Calculated properties

LiNpVO6 (space group P-1) by r²SCAN shifted to the HSE06 gap => photon energy hν at the 1 per micron onset of direct absorption 4.90 eV, computed absorption onset energy minus bandgap 1.28 eV, photon energy hν at the 10 per micron onset of direct absorption 5.06 eV, direct-transition absorption coefficient α(589 nm) 0.00 per μm, photovoltaic efficiency limit of a 0.5 μm film from direct optical transitions 0.1 %